First-principles data

We ran DFT (LDA) on the (210) face of AcTe (space group Fm3̄m) and found that its WF is 2.82 eV.

When the (0001) face of Pt₂Sn₃ (space group P6₃/mmc) is calculated with r2SCAN+rVV10, the WF is 4.03 eV.

When the (314) face of Sc₄Ir₃Zn (space group I4/mmm) is calculated with DFT-r2SCAN, the WF is 3.59 eV.

We ran DFT-r2SCAN on the (310) face of TaNb₄W₄ (space group I4/mmm) and found that its WF is 3.80 eV.

We ran DFT (LDA) on the (012) surface of Ti3Ru (space group Immm) and found that its WF is 3.88 eV.

We ran DFT-r2SCAN on the (101) surface of ErIrSi (space group Pnma) and found that its WF is 3.03 eV.

When the (101̄0) face of Zr₂PtAl₃ (space group P6₃/mmc) is calculated with DFT-r2SCAN, the WF is 3.70 eV.

When the (113̄) face of Zr₂V₃Si₄ (space group P2₁/c) is calculated with DFT-r2SCAN, the WF is 4.04 eV.

We ran DFT-PBEsol on the (010) face of scandium monogermanide (ScGe) (space group Cmcm) and found that its WF is 2.85 eV.

When the (113) surface of Ta2Ni3 (space group P4/nmm) (no spin) is calculated with DFT-r2SCAN, the WF is 3.93 eV.

When the (221) surface of Y2MgGe2 (space group P4/mbm) is calculated with DFT-r2SCAN, the WF is 3.60 eV.

When the (011̄5) face of Li₄Mg (space group R3̄m) is calculated with r2SCAN+rVV10, the WF is 3.50 eV.

When the (202̄1) face of beryllium (Be) (space group P6₃/mmc) is calculated with DFT-r2SCAN, the WF is 4.79 eV. As measured, Be (P63/mmc) has a work function of 5 eV (photoelectric effect).

When the (116) face of Nb₂W₃ (space group I4/mmm) is calculated with DFT-r2SCAN, the WF is 3.95 eV.

We ran DFT-r2SCAN on the (11-23) surface of NiAs-type NiBi (space group P63/mmc) (no spin) and found that its WF is 4.27 eV.

We ran DFT-r2SCAN on the (101) face of ZrMoN₂ (space group Pnma) and found that its WF is 3.51 eV.

We ran r2SCAN+rVV10 on the (110) face of ZrTi (space group Pm3̄m) and found that its WF is 4.22 eV.

We ran DFT-r2SCAN on the (211) face of Sc₂MgGa₂ (space group P4/mbm) and found that its WF is 3.86 eV.

We ran DFT-r2SCAN on the (100) face of Nb₃SnH (space group Ama2) and found that its WF is 3.96 eV.

When the (221) face of Y₈C₃O₂ (space group C2/m) is calculated with DFT-r2SCAN, the WF is 2.54 eV.

When the (011̄2) face of Nb₂W₃Mo₄ (space group P3̄m1) is calculated with DFT-r2SCAN, the WF is 3.86 eV.

We ran DFT-r2SCAN on the (111) surface of HoAl3 (space group Pm-3m) and found that its WF is 4.17 eV.

We ran DFT-r2SCAN on the (100) face of Ti₂Co₇ (space group Fmmm) and found that its WF is 4.36 eV.

We ran DFT-r2SCAN on the (112̄1) face of LaPt₃Ga₂ (space group P6/mmm) and found that its WF is 4.10 eV.